Computed values

Crystal, Symmetry, Method, Result
MgSn4Te5, C2/m, hybrid DFT (HSE06), calculated min. direct gap 0.66 eV
LiTi4N5, I4/m, DFT (PBEsol), elastic shear modulus 200 GPa; Young's modulus (Y) 479 GPa
Ti5HgB8(0001) surface, R-3m, DFT (r2SCAN), surface energy σ 1.83 J m⁻²
ScIr3B, Pm-3m, r²SCAN+rVV10, elastic shear modulus 136 GPa; Young's modulus (Y) 349 GPa
Ag2SiS3, Imm2, hybrid DFT (HSE06), calculated min. direct gap 1.73 eV; calculated fundamental gap including spin–orbit effects 1.62 eV
BaLaGa3O7, Cmm2, hybrid DFT (HSE06), calculated VBM–CBM gap 5.12 eV
Cr2BeSi3, P3_112, DFT (r2SCAN), total magnetic moment per atom 0.26 μ_B/atom
Ca9Pd, R-3, "r²SCAN, from the optical spectrum", free-carrier plasma energy 3.23 eV